Computed values

crystal, case, functional, remark, result
two-atom system of uncharged Ru and Sb in free space, "lowest electronic state found, relative to the separate atoms", scalar-relativistic ωB97M-V, not checked against measurements, interaction potential at an internuclear distance of 0.8 Å 624.3 eV; interaction potential at an internuclear distance of 0.9 Å 391.8 eV; interaction potential at an internuclear distance of 1 Å 253.2 eV; interaction potential at an internuclear distance of 1.1 Å 165.6 eV; interaction potential at an internuclear distance of 1.2 Å 108.4 eV; interaction potential at an internuclear distance of 1.3 Å 70.65 eV
aqueous complex formation ([TiO(H2O)5]^2+ + C5H8O2 = [Ti(C5H7O2)(OH)(H2O)3]^2+ + 2 H2O), "ligand, in any protonation state: acetylacetonate", ωB97M-V/SMD//B3LYP-D4 with 12 explicit outer waters, "not checked against measurements, and ωB97M-V/SMD's mean absolute error on binding constants is 1.8 log units", log K at 25 °C 3.9; ΔrG° at 25 °C -22.5 kJ/mol
gas-phase reaction e + VO(OH)3 → V(OH)3 + O⁺ + 2e, -, r2SCAN-D4//ωB97X-D3(BJ), not checked against measurements, thermochemical threshold at 0 K 20.42 eV
Cu(111) (clean surface), "reaction Hf(NEtMe)4 → Hf(NEtMe)3* + NEtMe* (Hf(NEtMe)4 = tetrakis(ethylmethylamido)hafnium) at a full inhibitor layer of butylphosphonic acid (bound by BuPO3H2 → PC4H10O3* + ½ H2; 5.4 per nm²), less one molecule per cell,, 1.48 nm² cell", optB88-vdW//r2SCAN+rVV10, "not checked against measurements; a surface atom is drawn up, over an unknown barrier; from a constrained structure, not a true saddle; the inhibitors move aside, over an unknown barrier; the reference layer relaxed to a lower form", "apparent barrier (transition state vs. separated reactants) 2.55 eV; activation energy Ea referenced to the adsorbed state 3.41 eV; TS energy on the inhibited surface relative to that on the uninhibited surface, each at its best site 3.65 eV"